First-principles data

Crystal; Case; Functional; Remark; Mean energy of the majority-spin Mo d level in the conduction band (above the valence band edge) [eV]; Bottom of the majority-spin Mo d level in the conduction band (above the valence band edge) [eV]; Top of the majority-spin Mo d level in the conduction band (above the valence band edge) [eV]; Filling of the majority-spin Mo d level in the conduction band [%]; Share on Mo of the majority-spin Mo d level in the conduction band [%]
Mo-doped SnO2 (P42/mnm, 2.08% of Sn sites substituted, 5.7×10²⁰ cm⁻³); periodic dopants in charge state q = 0, undoped lattice parameters from r2SCAN, w/o SOC; LAK on r2SCAN geometries; not checked against measurements; 2.98; 2.98; 2.99; 0.0; 78
Ia-3 phase of In2O3 in which molybdenum substitutes for 6.25% of the indium atoms (1.9×10²¹ dopants per cm³); neutral impurity under periodic boundary conditions, site surrounded by 6 O, site-symmetry group -3, cell held at the undoped r2SCAN lattice, without spin-orbit coupling; r2SCAN; "not checked against measurements; another form is close in energy, and other methods may prefer it; dopant states pin the Fermi level, so the carrier count is an estimate"; 2.27; 2.10; 2.36; 95; 76